First-principles data

1. Sc2TiB6 [P6/mmm, No. 191], (10-10) surface plane, film thickness 4.6 Å: TM work function Φ 3.99 eV
2. Ta2Co3Si [P63/mmc], (10-10) surface, 4.2 Å film: HISS (remark: doubtful: it includes the strain energy of another functional's geometry) surface energy 3.34 J m⁻²
3. Pb7Se4Te3 [Cm, No. 8], I substitutional on Se (site 4 of 4), substitution level 1/12: AM05 theoretical widest band gap in the vicinity of the Fermi level 0.402 eV, theoretical highest occupied to lowest unoccupied eigenvalue gap 0.000 eV
4. V3Cr4 [R-3, No. 148], Sn substitutional on vanadium, substitution level 1/12: HISS (remark: doubtful: this method may have relaxed the cell to another structure than the given one) DOS within ~0.4 eV of EF 0.427 states/eV per atom
5. LaHfSbO6 [P312]: r2SCAN (remark: doubtful: two programs disagree under PBEsol) hole effective mass (harmonic mean over directions) 3.419 m0
6. TiTa2 [I4/mmm, No. 139], (110) surface plane, film thickness 9.3 Å: vdW-DF-C09 work function Φ 4.34 eV
7. In2Ga2S3Te3, 2D form: HSE06 (remark: doubtful) electron affinity 4.58 eV
8. Ca2AlGeP [P21/m], neutral Al vacancy, 30-atom cell, from the pure elements: PET-OMat-S (machine-learned potential) E_form 1.51 eV
9. BaSrPdAl [R3m, No. 160], In substitutional on Al, substitution level 1/7: PET-OMat-S (machine-learned potential) substitution energy E_sub -0.12 eV
10. TiCu3Ni2 [R3m, No. 160]: SevenNet-l3i5 (machine-learned potential) bulk modulus B 193 GPa
11. BeCdSe2 [Pmn21], (100) surface, 11.7 Å film: HISS ionization energy 6.72 eV
12. Sc2InAl2N5 [Imm2, No. 44], neutral Sc on the Al site (site 1 of 2), 50-atom cell, chemical potentials of the pure elements: r2SCAN E_form -1.52 eV
13. SrScAs [P4/nmm, No. 129]: TM DOS within ~0.4 eV of EF 0.914 states/eV per atom
14. Ta4Ga2C [Pbam], (100) surface, 10.8 Å film: GAM DOS within ~0.2 eV of EF 0.697 states/eV per atom
15. Ca4Ag16BiSb3 [P-43m]: HSE06 mean atomic volume 21.5 Å³ per atom
16. AuInSb [P3m1, No. 156], neutral missing In atom, 27-atom simulation cell: PBEsol DOS within ~0.4 eV of EF 0.492 states/eV per atom